Simulation summary

| formula | system | functional | remark | core-level Cu 2p3/2 binding energy (from the Fermi level, calibrated to one measured line) [eV] | core-level Cu 2p3/2 binding-energy shift (relative to the substrate's own line) [eV] |
|---|---|---|---|---|---|
| clean Cu(111) surface | surface Cu atom (bonded to 9 Cu, and to Cl of the adsorbate; 0.1 Å above the adsorbate-free surface's top heavy atom) beside intact adsorbed AsCl3, coverage 1.14 per nm² | PBEsol ΔSCF on r2SCAN+rVV10 geometries | its lab check passed, but had no case like this; at best metastable, as a reacted form is lower | 932.61 | -0.20 |